First-principles data

BaHfBr6 in P63/m by r2SCAN+rVV10 → mean atomic volume 35 A^3/atom